Computed values

[r2SCAN] NiCu2Zn (No. 119): elastic stiffness C11 = 215 GPa, elastic stiffness C12 = 137 GPa, elastic stiffness C13 = 147 GPa, elastic stiffness C33 = 204 GPa, elastic stiffness C44 = 101 GPa, elastic stiffness C66 = 96.2 GPa